{"compound": "Ga6Cu6Zr", "space_group": "C2/m", "system": "neutral Ga vacancy (site 1 of 3), 26-atom supercell, elemental reference states", "method": "PET-OMat-S (machine-learned potential)", "energy of formation [eV]": 1.58}